Computed values

With DFT-r2SCAN, we obtain for ZrPtGe (Pnma) (r2SCAN structure, axes b < a < c) (remark: its Fermi surface is small, so slight doping could change this greatly) a ballistic-limit conductance per cross-sectional area, current crossing the (111) plane of 0.0472 ×10¹⁵ S/m².

With DFT-r2SCAN, we obtain for YNiSi (Pnma, No. 62) (structure optimized with r2SCAN, axes chosen so that c > a > b) a ballistic-limit conductance per cross-sectional area, current crossing the (111) plane of 0.547 ×10¹⁵ S/m².

Calculations on W3NiB3 (Cmcm, No. 63) (structure optimized with r2SCAN, axes chosen so that c > b > a) with DFT-PBEsol yield a ballistic-limit conductance per cross-sectional area, current crossing the (111) plane of 0.497 ×10¹⁵ S/m².

Calculations on SnNb3S6 (P6322, No. 182) (structure optimized with r2SCAN) with LAK yield a ballistic-limit conductance per cross-sectional area, current crossing the (0001) plane of 0.0529 ×10¹⁵ S/m², a ballistic-limit conductance per cross-sectional area, current crossing the (10-10) plane of 0.250 ×10¹⁵ S/m², a ballistic-limit conductance per cross-sectional area, current crossing the (11-20) plane of 0.250 ×10¹⁵ S/m² and a ballistic-limit conductance per cross-sectional area, current crossing the (10-11) plane of 0.237 ×10¹⁵ S/m².

With LAK, we obtain for Pd3Bi (Pmma, No. 51) (r2SCAN-optimized geometry, lattice parameters a > b > c) a ballistic-limit conductance per cross-sectional area, current crossing the (111) plane of 0.412 ×10¹⁵ S/m².

With DFT-PBEsol, we obtain for Mg (Im-3m) (remark: not checked against measurements; the lattice has imaginary phonons at 295 K in one or more functionals) a ballistic-limit conductance per cross-sectional area, current crossing the (001) plane of 0.874 ×10¹⁵ S/m², a ballistic-limit conductance per cross-sectional area, current crossing the (110) plane of 0.891 ×10¹⁵ S/m², a ballistic-limit conductance per cross-sectional area, current crossing the (111) plane of 0.901 ×10¹⁵ S/m² and an orientation-averaged ballistic conductance per unit area of 0.894 ×10¹⁵ S/m².

Calculations on Rh2Sb (Pnma) (r2SCAN structure, axes b < a < c) with r²SCAN with spin–orbit coupling yield a ballistic-limit conductance per cross-sectional area, current crossing the (001) plane of 0.358 ×10¹⁵ S/m², a ballistic-limit conductance per cross-sectional area, current crossing the (100) plane of 0.261 ×10¹⁵ S/m², a ballistic-limit conductance per cross-sectional area, current crossing the (010) plane of 0.323 ×10¹⁵ S/m², a ballistic-limit conductance per cross-sectional area, current crossing the (110) plane of 0.313 ×10¹⁵ S/m², a ballistic-limit conductance per cross-sectional area, current crossing the (101) plane of 0.324 ×10¹⁵ S/m² and a ballistic-limit conductance per cross-sectional area, current crossing the (011) plane of 0.345 ×10¹⁵ S/m².

With DFT-PBEsol, we obtain for NbNiB (Cmcm, No. 63) (r²SCAN meta-GGA geometry, axes labelled b, a, c from longest to shortest) a ballistic-limit conductance per cross-sectional area, current crossing the (111) plane of 0.537 ×10¹⁵ S/m².

Calculations on Zr5AgPb3 (P63/mcm, No. 193) (structure optimized with r2SCAN) with r²SCAN with spin–orbit coupling yield a ballistic-limit conductance per cross-sectional area, current crossing the (0001) plane of 0.536 ×10¹⁵ S/m², a ballistic-limit conductance per cross-sectional area, current crossing the (10-10) plane of 0.215 ×10¹⁵ S/m², a ballistic-limit conductance per cross-sectional area, current crossing the (11-20) plane of 0.217 ×10¹⁵ S/m² and a ballistic-limit conductance per cross-sectional area, current crossing the (10-11) plane of 0.442 ×10¹⁵ S/m².

Calculations on Mg5In2 (Ibam, No. 72) (r²SCAN meta-GGA geometry, axes labelled b, a, c from longest to shortest) with DFT-HSE06 yield a ballistic-limit conductance per cross-sectional area, current crossing the (001) plane of 0.434 ×10¹⁵ S/m², a ballistic-limit conductance per cross-sectional area, current crossing the (100) plane of 0.450 ×10¹⁵ S/m², a ballistic-limit conductance per cross-sectional area, current crossing the (010) plane of 0.498 ×10¹⁵ S/m², a ballistic-limit conductance per cross-sectional area, current crossing the (110) plane of 0.471 ×10¹⁵ S/m², a ballistic-limit conductance per cross-sectional area, current crossing the (101) plane of 0.457 ×10¹⁵ S/m² and a ballistic-limit conductance per cross-sectional area, current crossing the (011) plane of 0.444 ×10¹⁵ S/m².

Calculations on Mg3Au (P-3c1) (r2SCAN structure) with DFT-PBEsol yield a ballistic-limit conductance per cross-sectional area, current crossing the (0001) plane of 0.409 ×10¹⁵ S/m², a ballistic-limit conductance per cross-sectional area, current crossing the (10-10) plane of 0.488 ×10¹⁵ S/m², a ballistic-limit conductance per cross-sectional area, current crossing the (11-20) plane of 0.503 ×10¹⁵ S/m² and a ballistic-limit conductance per cross-sectional area, current crossing the (10-11) plane of 0.476 ×10¹⁵ S/m².

Calculations on Na2HgPb (Cmcm, No. 63) (r2SCAN-optimized geometry, lattice parameters a > b > c) with DFT-HSE06 yield a ballistic-limit conductance per cross-sectional area, current crossing the (001) plane of 0.156 ×10¹⁵ S/m², a ballistic-limit conductance per cross-sectional area, current crossing the (100) plane of 0.0567 ×10¹⁵ S/m², a ballistic-limit conductance per cross-sectional area, current crossing the (010) plane of 0.145 ×10¹⁵ S/m², a ballistic-limit conductance per cross-sectional area, current crossing the (110) plane of 0.124 ×10¹⁵ S/m², a ballistic-limit conductance per cross-sectional area, current crossing the (101) plane of 0.137 ×10¹⁵ S/m² and a ballistic-limit conductance per cross-sectional area, current crossing the (011) plane of 0.144 ×10¹⁵ S/m².

With DFT-HSE06, we obtain for LiPt2 (Fd-3m, No. 227) (structure optimized with r2SCAN) a ballistic-limit conductance per cross-sectional area, current crossing the (001) plane of 0.597 ×10¹⁵ S/m², a ballistic-limit conductance per cross-sectional area, current crossing the (110) plane of 0.598 ×10¹⁵ S/m² and a ballistic-limit conductance per cross-sectional area, current crossing the (111) plane of 0.551 ×10¹⁵ S/m².

Calculations on filled skutterudite LaOs4Sb12 (structure optimized with r2SCAN) with DFT-r2SCAN yield a ballistic-limit conductance per cross-sectional area, current crossing the (001) plane of 0.200 ×10¹⁵ S/m², a ballistic-limit conductance per cross-sectional area, current crossing the (110) plane of 0.208 ×10¹⁵ S/m² and a ballistic-limit conductance per cross-sectional area, current crossing the (111) plane of 0.214 ×10¹⁵ S/m².

Calculations on Bi2Ta3S6 (P63/mcm, No. 193) (structure optimized with r2SCAN) with LAK yield a ballistic-limit conductance per cross-sectional area, current crossing the (0001) plane of 0.139 ×10¹⁵ S/m², a ballistic-limit conductance per cross-sectional area, current crossing the (10-10) plane of 0.220 ×10¹⁵ S/m², a ballistic-limit conductance per cross-sectional area, current crossing the (11-20) plane of 0.223 ×10¹⁵ S/m² and a ballistic-limit conductance per cross-sectional area, current crossing the (10-11) plane of 0.226 ×10¹⁵ S/m².

Calculations on Y2B3C2 (Cmmm) (r2SCAN structure, axes a < c < b) with r²SCAN with spin–orbit coupling yield a ballistic-limit conductance per cross-sectional area, current crossing the (001) plane of 0.461 ×10¹⁵ S/m², a ballistic-limit conductance per cross-sectional area, current crossing the (100) plane of 0.504 ×10¹⁵ S/m², a ballistic-limit conductance per cross-sectional area, current crossing the (010) plane of 0.646 ×10¹⁵ S/m², a ballistic-limit conductance per cross-sectional area, current crossing the (110) plane of 0.515 ×10¹⁵ S/m², a ballistic-limit conductance per cross-sectional area, current crossing the (101) plane of 0.493 ×10¹⁵ S/m² and a ballistic-limit conductance per cross-sectional area, current crossing the (011) plane of 0.478 ×10¹⁵ S/m².

With DFT-HSE06, we obtain for SrPd2Si2 (I4/mmm) (r2SCAN structure) a ballistic-limit conductance per cross-sectional area, current crossing the (001) plane of 0.640 ×10¹⁵ S/m², a ballistic-limit conductance per cross-sectional area, current crossing the (100) plane of 0.689 ×10¹⁵ S/m², a ballistic-limit conductance per cross-sectional area, current crossing the (110) plane of 0.660 ×10¹⁵ S/m², a ballistic-limit conductance per cross-sectional area, current crossing the (101) plane of 0.694 ×10¹⁵ S/m² and a ballistic-limit conductance per cross-sectional area, current crossing the (111) plane of 0.675 ×10¹⁵ S/m².

With DFT-HSE06, we obtain for Mg5Ga2 (Ibam, No. 72) (r²SCAN meta-GGA geometry, axes labelled b, a, c from longest to shortest) a ballistic-limit conductance per cross-sectional area, current crossing the (111) plane of 0.463 ×10¹⁵ S/m².

Calculations on Ti5Ge3 (P63/mcm, No. 193) (structure optimized with r2SCAN) with LAK yield a ballistic-limit conductance per cross-sectional area, current crossing the (0001) plane of 0.376 ×10¹⁵ S/m², a ballistic-limit conductance per cross-sectional area, current crossing the (10-10) plane of 0.259 ×10¹⁵ S/m², a ballistic-limit conductance per cross-sectional area, current crossing the (11-20) plane of 0.259 ×10¹⁵ S/m² and a ballistic-limit conductance per cross-sectional area, current crossing the (10-11) plane of 0.352 ×10¹⁵ S/m².

Calculations on HfVP (Pnma, No. 62) (structure optimized with r2SCAN, axes chosen so that c > a > b) with r²SCAN with spin–orbit coupling yield a ballistic-limit conductance per cross-sectional area, current crossing the (111) plane of 0.296 ×10¹⁵ S/m².

With DFT-HSE06, we obtain for rock-salt ScBi (structure optimized with r2SCAN) (remark: without dispersion, so weakly bound layers or chains may lie too far apart) a ballistic-limit conductance per cross-sectional area, current crossing the (001) plane of 0.120 ×10¹⁵ S/m², a ballistic-limit conductance per cross-sectional area, current crossing the (110) plane of 0.123 ×10¹⁵ S/m² and a ballistic-limit conductance per cross-sectional area, current crossing the (111) plane of 0.125 ×10¹⁵ S/m².

Calculations on L12 Al3Lu (Pm-3m, No. 221) (structure optimized with r2SCAN) with r²SCAN with spin–orbit coupling yield a ballistic-limit conductance per cross-sectional area, current crossing the (001) plane of 0.572 ×10¹⁵ S/m², a ballistic-limit conductance per cross-sectional area, current crossing the (110) plane of 0.566 ×10¹⁵ S/m² and a ballistic-limit conductance per cross-sectional area, current crossing the (111) plane of 0.541 ×10¹⁵ S/m².

With DFT-HSE06, we obtain for LaMg3 (Fm-3m) (r2SCAN structure) a ballistic-limit conductance per cross-sectional area, current crossing the (001) plane of 0.413 ×10¹⁵ S/m², a ballistic-limit conductance per cross-sectional area, current crossing the (110) plane of 0.432 ×10¹⁵ S/m² and a ballistic-limit conductance per cross-sectional area, current crossing the (111) plane of 0.438 ×10¹⁵ S/m².

With DFT-r2SCAN, we obtain for PtGa (P213) (r2SCAN structure) a ballistic-limit conductance per cross-sectional area, current crossing the (001) plane of 0.287 ×10¹⁵ S/m², a ballistic-limit conductance per cross-sectional area, current crossing the (110) plane of 0.285 ×10¹⁵ S/m² and a ballistic-limit conductance per cross-sectional area, current crossing the (111) plane of 0.290 ×10¹⁵ S/m².